## rock-salt MgO, B_{Mg}-V_{O} pair, charge state +1, Cs symmetry
RPBE at r2SCAN's lattice results
average distance between the defect B atom and 2 neighboring O atoms: 1.436 Å